{"formula": "Sr2Pt3LiSb4", "sg": "P-4m2", "xc": "r2SCAN+SOC", "density of electronic states g(E) within roughly 0.2 eV on either side of the Fermi level [states/eV per atom]": 0.365}
{"formula": "GaAl₃P₂Sb₂", "sg": "Cm", "case": "+3% (001) biaxial strain", "xc": "PBEsol", "volume per atom [Å^3/atom]": 25.3}